r2SCAN predicts that AuBi2Pd2 (#71) has a mean Bader charge (Pd) of -0.32 e, a mean Bader charge (Au) of -0.41 e and a mean Bader charge (Bi) of 0.53 e.
r²SCAN+rVV10 predicts that Bi2MgSr (#139) has a mean Bader charge (Sr) of 1.39 e, a mean Bader charge (Mg) of 1.50 e and a mean Bader charge (Bi) of -1.45 e.
r²SCAN+U gives B3Ba3FeO9 (#148) a mean Bader charge (Ba) of 1.62 e, a mean Bader charge (Fe) of 1.99 e, a mean Bader charge (B) of 2.39 e and a mean Bader charge (O) of -1.56 e.
r2SCAN gives Ge2IrPdY (#119) a mean Bader charge (Y) of 1.78 e, a mean Bader charge (Ir) of -1.03 e, a mean Bader charge (Pd) of -0.54 e and a mean Bader charge (Ge) of -0.10 e.
r2SCAN gives BaHgZnF6 (P312) a mean Bader charge (Ba) of 1.76 e, a mean Bader charge (Hg) of 1.31 e, a mean Bader charge (Zn) of 1.51 e and a mean Bader charge (F) of -0.76 e.
r2SCAN predicts that BeSe2Zn (#160) has a mean Bader charge (Zn) of 0.82 e, a mean Bader charge (Be) of 1.63 e and a mean Bader charge (Se) of -1.23 e.
r²SCAN+U predicts that manganese(III) metaphosphate (#2) has a mean Bader charge (Mn) of 1.98 e, a mean Bader charge (P) of 3.88 e and a mean Bader charge (O) of -1.51 e.
r2SCAN gives NbPdPt (Imm2) a mean Bader charge (Nb) of 1.35 e, a mean Bader charge (Pd) of -0.47 e and a mean Bader charge (Pt) of -0.88 e.
r2SCAN gives MnPd4 (#87) a mean Bader charge (Mn) of 0.97 e and a mean Bader charge (Pd) of -0.24 e.
r2SCAN predicts that AgAuF3 (Pmmn) has a mean Bader charge (Ag) of 0.78 e, a mean Bader charge (Au) of 1.12 e and a mean Bader charge (F) of -0.63 e.
r2SCAN predicts that NNb3Si (#63) has a mean Bader charge (Nb) of 1.03 e, a mean Bader charge (Si) of -1.36 e and a mean Bader charge (N) of -1.74 e.
r2SCAN gives Ti5Al2C2N (R-3m) a mean Bader charge (Ti) of 1.49 e, a mean Bader charge (Al) of -0.83 e, a mean Bader charge (C) of -1.94 e and a mean Bader charge (N) of -1.91 e.
r2SCAN predicts that Ga5Mg (#189) has a mean Bader charge (Mg) of 1.54 e and a mean Bader charge (Ga) of -0.31 e.
r²SCAN+rVV10 predicts that I8K2PaRb (#10) has a mean Bader charge (Rb) of 0.84 e, a mean Bader charge (K) of 0.82 e, a mean Bader charge (Pa) of 2.15 e and a mean Bader charge (I) of -0.58 e.
r²SCAN+rVV10 predicts that Ag8SnTe6 (#31) has a mean Bader charge (Ag) of 0.17 e, a mean Bader charge (Sn) of 0.81 e and a mean Bader charge (Te) of -0.36 e.
r2SCAN predicts that Zn5Ga2 (Ibam) has a mean Bader charge (Zn) of -0.01 e and a mean Bader charge (Ga) of 0.02 e.
r²SCAN+rVV10 gives KLaGeS4 (P21) a mean Bader charge (K) of 0.85 e, a mean Bader charge (La) of 1.95 e, a mean Bader charge (Ge) of 1.40 e and a mean Bader charge (S) of -1.05 e.
r²SCAN+rVV10 predicts that C8H10N6O2 (P21/c) has a mean Bader charge (C) of 0.65 e, a mean Bader charge (H) of 0.09 e, a mean Bader charge (O) of -1.25 e and a mean Bader charge (N) of -0.59 e.
r2SCAN predicts that zircon-type YAsO4 (I41/amd) has a mean Bader charge (Y) of 2.34 e, a mean Bader charge (As) of 2.85 e and a mean Bader charge (O) of -1.30 e.
r²SCAN+U predicts that CrMg14MnO16 (#47) has a mean Bader charge (Mg) of 1.74 e, a mean Bader charge (Mn) of 1.46 e, a mean Bader charge (Cr) of 1.42 e and a mean Bader charge (O) of -1.71 e.
r2SCAN predicts that Al3BaFe2 (#63) has a mean Bader charge (Ba) of 1.09 e, a mean Bader charge (Fe) of -1.24 e and a mean Bader charge (Al) of 0.46 e.
r2SCAN gives Ba(AsF6)(BF4) (Pnma) a mean Bader charge (Ba) of 1.83 e, a mean Bader charge (B) of 2.53 e, a mean Bader charge (As) of 3.28 e and a mean Bader charge (F) of -0.76 e.
r²SCAN+rVV10 predicts that Ag3AsF6I2 (#12) has a mean Bader charge (Ag) of 0.49 e, a mean Bader charge (As) of 3.25 e, a mean Bader charge (I) of -0.22 e and a mean Bader charge (F) of -0.71 e.
r2SCAN predicts that Ba4Au9Al13 (P-6m2) has a mean Bader charge (Ba) of 1.22 e, a mean Bader charge (Au) of -2.59 e and a mean Bader charge (Al) of 1.42 e.
r²SCAN+rVV10 predicts that Ba3Te2 (R-3m) has a mean Bader charge (Ba) of 1.05 e and a mean Bader charge (Te) of -1.46 e.
r2SCAN predicts that Ti4V2Mo5 (P-1) has a mean Bader charge (Ti) of 0.94 e, a mean Bader charge (V) of 0.13 e and a mean Bader charge (Mo) of -0.80 e.
r2SCAN gives Cu5In2Sr (#71) a mean Bader charge (Sr) of 1.36 e, a mean Bader charge (Cu) of -0.30 e and a mean Bader charge (In) of 0.08 e.
r2SCAN predicts that Ge5La8Se (#82) has a mean Bader charge (La) of 1.36 e, a mean Bader charge (Ge) of -1.88 e and a mean Bader charge (Se) of -1.46 e.
r2SCAN predicts that Co9ScTi2 (#166) has a mean Bader charge (Sc) of 1.59 e, a mean Bader charge (Ti) of 1.36 e and a mean Bader charge (Co) of -0.48 e.
r²SCAN+rVV10 predicts that La3RuTe2 (#139) has a mean Bader charge (La) of 1.43 e, a mean Bader charge (Ru) of -1.77 e and a mean Bader charge (Te) of -1.26 e.
r2SCAN gives HfMn4Al8 (I4/mmm) a mean Bader charge (Hf) of 1.39 e, a mean Bader charge (Mn) of -1.38 e and a mean Bader charge (Al) of 0.51 e.
r2SCAN gives CoFe6Pd (#166) a mean Bader charge (Fe) of 0.19 e, a mean Bader charge (Co) of -0.26 e and a mean Bader charge (Pd) of -0.87 e.